{"compound": "gallium antimonide", "space_group": "P4/mmm", "system": "under an applied pressure of 3 GPa", "method": "PET-OMAD-S (machine-learned potential)", "volume per atom [Å3/atom]": 21.6}